Simulation summary

We ran DFT (PBE) on CoNiGeSi (space group P4mm, tetragonal) (cell parameters taken from PtNiGeSi) and found that its density of states within about 0.2 eV of the Fermi level is 0.640 states/eV per atom, its mean Fermi velocity is 2.502 10⁵ m/s and its largest spin moment on one atom is 0.437 μB.